Calculated properties

r²SCAN gives KVO$_3$·H$_2$O [#11] a net magnetic moment μ of 0.00 Bohr magnetons per atom.
r²SCAN gives the (0001) surface plane of CsLi$_3$Pt$_6$ [#162] a vacuum work function of 1.03 eV.
HSE (33% exact exchange) defect and phase energies in mass action predicts that GaP incorporating 20% AlP and 10^17.72 beryllium atoms per cm³, grown at 1000 °C with anion share 0.45 under a hydrogen pressure of 10^−1 bar and subsequently heat-treated at 550 °C has a thermodynamic supersaturation of -0.778 eV.
VASP (PBEsol with hybrid band edges) predicts that a cubic GaN crystal grown at 1400 °C (anion share 1) with doping levels of 10^18.74/cm³ for magnesium and 10^18.68/cm³ for oxygen has an acceptor ionization energy of 0.127 eV.
HSE predicts that KLa$_2$PTe$_2$ [#164] has a calculated E$_g$ of 1.14 eV.
Our DFT code (PBEsol) gives Si: silicon with 2 Al and 1 P added, and 4 Si removed, in charge state −2, structure 8995c6 a net change in energy since the start of -0.15 eV.
r²SCAN predicts that ZrRe$_{47}$ [#189] has a theoretical density of 20.59 g/cm^3, a ΔE vs. competing phases of 51 meV atom⁻¹ and a D(E$_F$) of 0.78 per eV per atom.
GGA-PBE predicts that the (10$\bar{1}$1) surface plane of RhIrB$_2$ [#187] (alternative slab cut) has a surface energy σ of 2.01 J/m2.
r2SCAN+rVV10 gives the (100) surface plane of NbOI$_2$ [#5] an ionization energy (IE) calculated with a semilocal XC functional of 5.37 eV and an E$_{vac}$ − E$_{CBM}$ (semilocal DFT) of 4.29 eV.
HSE gives scheelite-type KTcO$_4$ a calculated smallest valence-to-conduction band separation at the same k-point of 4.77 eV.
GGA-PBEsol predicts that W$_4$TcP$_5$ [#38] has a ΔH$_f$ of -0.51 eV/atom.
VASP (PBEsol with hybrid band edges) predicts that 10^17.15 cm⁻³ Ga-doped silicon grown at a temperature of 600 °C (remark: an upper limit) has a log10 of the number of compensating elementary charges per cm³ of 12.